Calculated properties

Compound, Space group, Case, Functional, Remark, Isotropic ¹²¹Sb hyperfine coupling a [MHz], Axial ¹²¹Sb hyperfine coupling b (A∥ = a + 2b) [MHz]
alpha-Al₂O₃, "R3̄c, no. 167", "substitutional Sb impurity at the Al site (SbAl), charge +1, spin 1/2, about C3 symmetry, nucleus: Sb with 6 O at 2.03 to 2.11 Å, part of the defect and with the most spin", r2SCAN on HSE06 geometries, this charge is never the stable one; the isotropic part lacks core polarization; in a test radical the isotropic part was over 25% off the all-electron value, 17553, 52.5